Calculated properties

1. monoclinic SnPtS4 in No. 10: PBE+D3(BJ) (remark: doubtful) ε∞ (isotropic average) 12.45, n∞ (orientational average) 3.529
2. α-MnTe, uniaxial [0001] strain of -4.5%: DFT-PBE a 4.157 Å, unit-cell edge length c 6.156 Å, theoretical density 6.580 g/cm^3, average nearest-neighbor distance ⟨dNN⟩ 2.851 Å, shortest Mn nearest-neighbour distance 2.851 Å, maximum first-shell Mn–neighbour separation r_max 3.078 Å [experiment: unstrained MnTe (NiAs type, P63/mmc): a = 4.12, c = 6.7 Å (composition may deviate from nominal); unstrained MnTe (hexagonal, P63/mmc): density 6.2 g/cm³]